Calculated properties

## low-density a-InGaZnO4 model with ρ = 5.24 g·cm⁻³, O vacancy (charge +1; the missing O was bonded to 1 In, 1 Ga and 1 Zn; nearest metals In at 2.3 Å, Zn at 2.6 Å, Zn at 2.8 Å, Ga at 2.9 Å and In at 3.1 Å)
HSE06 on r2SCAN geometries results
remark: not checked against measurements; a learned potential made the glass; it may ionize in a larger cell; this form is never the stable one in HSE06
In, Ga and H hyperfine-induced ESR width (SD of the full spectrum about its centre): 605.7 mT
second-moment width √M_2 of the full In, Ga and H ESR hyperfine envelope omitting the nucleus with the largest share of M_2: 19.5 mT
fractional spin participation ratio in a supercell of approximately 170 atoms: 0.026